Simulation summary

formula; functional; result
C for Si in plane 5 (site 1, with 4 Si as neighbours) at a contact of amorphous Ti0.50Si0.50 on Si, sample 17; PET-MAD (a learned potential, unrelaxed); E_seg (bulk → site) -0.154 eV
Σ5(210) grain boundary in Co with B in hole 1 and H in hole 2 and B in hole 3; PET-OMATPES (a learned potential); "segregation energy normalized by the number of defects -1.13 eV; grain boundary energy (GBE) -2.43 J/m²; grain-boundary free volume 0.928 angstrom"
substitutional B on Si site 1 of plane 3, with 4 Si nearest neighbors, in sample 11 of an amorphous Ti0.50Si0.50 contact to Si; r2SCAN (VASP, relaxed); "E_seg (bulk → site) -0.663 eV; electron Schottky barrier shift Δφ_Bn 0.290 eV; dopant-induced volume change -11.9 Å³"
boron migrating across the O–Si(IV)–O unit around site 30 at a thick, rough interface between Si(001) and SiO2 (model C, total charge +1, 143° and 137° Si–O–Si bridges); PET-MAD (a learned potential); "net energy change on hopping 0.164 eV; activation barrier E_a for the diffusion jump 1.89 eV"